{"compound": "Hf2RhPt3", "space_group": "P4mm", "method": "HISS", "electronic density of states near the Fermi level (within about 0.2 eV) [states/eV per atom]": 0.479}
{"compound": "CoSnSb", "space_group": "F-43m", "method": "N12", "electronic density of states near the Fermi level (within about 0.2 eV) [states/eV per atom]": 0.526, "average electron speed at the Fermi level [10⁵ m/s]": 4.669, "G_VRH [GPa]": 32.09, "Young's modulus (Voigt–Reuss–Hill average) [GPa]": 87.60, "stiffness matrix element C11 [GPa]": 185.5, "stiffness matrix element C12 [GPa]": 69.26}
{"compound": "PtCu2Al", "space_group": "I-4m2", "system": "using the PtNi2Al cell parameters", "method": "r2SCAN meta-GGA", "electronic density of states near the Fermi level (within about 0.2 eV) [states/eV per atom]": 0.328, "average electron speed at the Fermi level [10⁵ m/s]": 8.347}
{"compound": "Zr2TiAu", "space_group": "P4/mmm", "method": "WC+SOC", "electronic density of states near the Fermi level (within about 0.2 eV) [states/eV per atom]": 0.900, "average electron speed at the Fermi level [10⁵ m/s]": 2.486}